r2SCAN+rVV10 predicts that KPSn (R-3m) has an average volume per atom of 29.0 Å³ per atom. r²SCAN gives CePtBi (P63mc) an average volume per atom of 25.5 Å³ per atom.